Computed values

compound & symmetry & functional & largest single-site spin moment (m$_{max}$) [μB] \\
\hline
CCrHfN & P3m1 & N12-SX & 2.671 \\